First-principles data

Crystal, Space group, System, Method, Remark, Result
Al(CH3) on Al/Rh-terminated RhAl(110) at an Al(CH3) precoverage of 5.9 per nm², -, slab cell with a surface area of 1.01 nm², optB88-vdW//rev-vdW-DF2, the same calculation in rev-vdW-DF2 missed its lab check on clean surfaces, formation energy w.r.t. Al(s) + CH4(g) + H2(g) -0.08 eV; adsorption energy relative to that on the clean surface (positive = destabilized) 0.95 eV
near-interface N vacancy in Al2SiO5/GaN(0001), -, "3.5 Å into the GaN from interface 2, the N face, (000-1), of GaN against Al2SiO5, at a site bonded to 4 Ga, Fermi level at the VBM of GaN, against N2 molecules", DFT (r2SCAN), one site in one model; not checked against measurements, E_f (q = +1) 1.41 eV; E_f (q = 0) 4.01 eV; E_f (q = -1) 6.53 eV
C2H5 on Mo(110) with 10.7 preadsorbed F atoms per nm², -, slab cell with a surface area of 1.12 nm², optB88-vdW//rev-vdW-DF2, "the same calculation in rev-vdW-DF2 missed its lab check on clean surfaces; the layer rearranges into a higher form than its reference, and a lower one may exist; the layer has a lower arrangement that the search missed", ΔEf [CH4(g)/H2(g) reference] 0.86 eV; adsorption energy relative to that on the clean surface (positive = destabilized) 0.37 eV
tin on the zinc site near the interface of a-Al2O3 on a-InGaZn4O7, -, "3.7 Å into the amorphous InGaZn4O7 from interface 2, at a site bonded to 5 O, Fermi level at the VBM of amorphous InGaZn4O7, against grey Sn and hcp Zn", HISS, one site in one model; a hybrid's energy for a metal is a doubtful reference; not checked against measurements, E_f (q = +2) -5.52 eV
CH2CH2OH adsorbed on the (0001) surface of Ru precovered with 3.1 Me-amd per nm², -, "1.59 nm² cell, Me-amd: N,N'-dimethylacetamidinate", rev-vdW-DF2, this method missed its lab check on clean surfaces, "formation energy taking CH4(g), H2O(g) and H2(g) as reference states 2.29 eV"
"C interstitial (C_i) near the interface, nitrided SiO2 on 4H-SiC polar faces", -, "0.6 Å into the amorphous SiO2 from interface 2, the C face, (000-1), of 4H-SiC against nitrided SiO2, bonded to 2 C at charge +2, bonded to 1 C + 3 Si at charge -2, Fermi level at the VBM of 4H-SiC, against graphite", HISS, one site in one model; its depth differs with its charge; not checked against measurements, E_f (q = -2) 10.20 eV
Al(CH3C(O)CHC(O)CH3)(CH3) adsorbed at the Al/Ru-terminated (110) face of RuAl, -, acac: acetylacetonate, r²SCAN+rVV10//rev-vdW-DF2, the same calculation in rev-vdW-DF2 missed its lab check; the slab's lower magnetic state isn't used, "formation energy relative to Al(s), CH4(g), H2O(g) and H2(g) 2.22 eV"
Al(acac)(CH3) on the Al-terminated NiAl(100) surface, -, acac: acetylacetonate, r²SCAN+rVV10//rev-vdW-DF2, the same calculation in rev-vdW-DF2 missed its lab check, "formation energy relative to Al(s), CH4(g), H2O(g) and H2(g) 1.52 eV"
CHOH/Rh(211) with 1.7 EtCp nm⁻² preadsorbed, -, slab cell with a surface area of 1.78 nm², RPBE//rev-vdW-DF2, the same calculation in rev-vdW-DF2 missed its lab check on clean surfaces, "formation energy taking CH4(g), H2O(g) and H2(g) as reference states 1.41 eV"
an O vacancy near the interface of HfO2/SiO2 on Si(001), -, "0.4 Å into the amorphous SiO2 from interface 3, the second interface of SiO2 with HfO2, at a site bonded to 2 Hf + 1 Si, Fermi level at the VBM of Si, against O2 molecules", hybrid DFT (HSE06), one site in one model; not converged with the cell's size; not checked against measurements, E_f (q = +2) 5.91 eV
Hf(CH3O)(MeCp)2(CH3)(NH) adsorbed on Hf/N-terminated HfN(100), -, -, r²SCAN+rVV10//rev-vdW-DF2, "the same calculation in rev-vdW-DF2 missed its lab check; some starts fell apart, so it may be short-lived", "ΔE_form, energy zero set by solid Hf and CH4, H2O, NH3 and H2 gases 9.36 eV"
N-vacancy defect near the interface between Si4O5N2 and Si(001), -, "3.0 Å into a-Si4O5N2 from interface 2, 3 Si neighbors (EF = E_VBM of Si, μ set by N2 molecules)", HISS, one site in one model; the defect moves or rebonds away from this site; its rebonding leaves an atom further out short of a bond; not checked against measurements, E_f (q = 0) 3.66 eV; E_f (q = -1) 4.60 eV
OC(O)CC(O)O(ads) on Pt(111), -, -, RPBE//rev-vdW-DF2, the same calculation in rev-vdW-DF2 missed its lab check, "formation energy taking H2O(g), CH4(g) and H2(g) as reference states 8.41 eV"
atomic H adsorbed on Si-terminated tetragonal WSi2(112) precovered with 12.1 Si per nm², -, 1.24 nm² cell, rev-vdW-DF2, this method missed its lab check on clean surfaces; the surface itself rearranges, ΔEf (vs. H2(g)) -0.26 eV; adsorption energy relative to that on the clean surface (positive = destabilized) 0.31 eV
F_O in a-InGaZnO4 (cooling rate 3 K/ps), -, "O site, original bond lengths Zn–O 2.02 Å, In–O 2.07 Å, Zn–O 2.10 Å, In–O 2.12 Å, EF at the CBM, referenced to ½F2 and ½O2", DFT (r2SCAN), a learned potential made the glass; not checked against measurements; one site in one model; includes a lasting rearrangement of the glass, E_f (q = +1) -1.36 eV
PtAl2, Fm-3m, neutral Al vacancy, optB86b-vdW on r²SCAN geometries, not checked against measurements, defect formation energy with the Al chemical potential set to bulk Al 2.34 eV
interstitial O near the interface of amorphous ZrO2 on amorphous Al2O3, -, "2.6 Å into the amorphous Al2O3 from interface 2, bonded to 2 Al + 1 O at charge +2, bonded to 3 Al at charge -2, Fermi level at the VBM of amorphous ZrO2, against O2 molecules", HISS, one site in one model; not checked against measurements, E_f (q = +2) -2.04 eV; E_f (q = +1) -0.08 eV; E_f (q = 0) 1.12 eV
one Cl atom replacing one O atom in amorphous Ga-Zn oxide (Ga:Zn atomic ratio 5:1), -, "O site originally coordinated by three Ga at 1.79, 1.88 and 1.91 Å, Fermi level at the CBM, relative to ½Cl2 and ½O2", hybrid DFT (HSE06), "a learned potential made the glass; not checked against measurements; one site in one model; the ion has left its site, so it's more like an interstitial near a neutral vacancy", E_f (q = -1) 2.06 eV
Al(C2H5)F* on Al-terminated Ni2Al3(10-11), -, -, rev-vdW-DF2, this method missed its lab check, "formation energy relative to Al(s), CH4(g), HF(g) and H2(g) -1.13 eV"
Ta(CH3O)(NH2) adsorbed on N-terminated ε-TaN(10-11), -, -, RPBE//rev-vdW-DF2, the same calculation in rev-vdW-DF2 missed its lab check, "ΔE_form, energy zero set by solid Ta and CH4, H2O, NH3 and H2 gases -0.89 eV"
hydrogen interstitial (H_i) in a-In-W-Zn-O with In:W:Zn = 3:1:2, -, "mean over 3 sites with 2 In around the hydroxyl's O, Fermi level at the conduction band minimum, against ½H2", hybrid DFT (HSE06), "a learned potential made the glass; not checked against measurements; single trapped electrons weren't searched, and may be lower in hybrids", E_f (q = +1) -0.26 eV
interstitial O near SiO2 on Si-strained Si0.5Ge0.5(001), -, "8.6 Å into the Si0.5Ge0.5 from interface 1, bonded to 2 Si at charge 0, Fermi level at the VBM of Si0.5Ge0.5, against O2 molecules", DFT (r2SCAN), one site in one model; not converged with the cell's size; not checked against measurements, E_f (q = 0) -3.05 eV
interstitial C near the interface of Al2O3 on 4H-SiC(0001), -, "0.7 Å into the amorphous Al2O3 from interface 1, the Si face, (0001), of 4H-SiC against Al2O3, bonded to 1 C + 3 Si at charge +2, bonded to 4 Si at charge -2, Fermi level at the VBM of 4H-SiC, against graphite", hybrid DFT (HSE06), one site in one model; the defect moves or rebonds away from this site; not checked against measurements, E_f (q = 0) 4.82 eV
ZrCp2Cl adsorbed on Al-terminated D023-ZrAl3(110), -, -, r²SCAN+rVV10//rev-vdW-DF2, "the same calculation in rev-vdW-DF2 missed its lab check; some starts fell apart, so it may be short-lived", "formation energy relative to Zr(s), CH4(g), HCl(g) and H2(g) 8.00 eV"